Q: What does rev-vdW-DF2 give for B2H6 adsorbed on bare cubic TaN(100), distorted (coverage 0.65 per nm², intact) (remark: the same calculation in r2SCAN+rVV10 missed its lab check; the thin slab distorts; the surface is metastable, as it has a lower form; at best metastable, as a reacted form is lower in r2SCAN+rVV10)?
A: The E_ad (negative values indicate attraction to the surface) is -0.58 eV.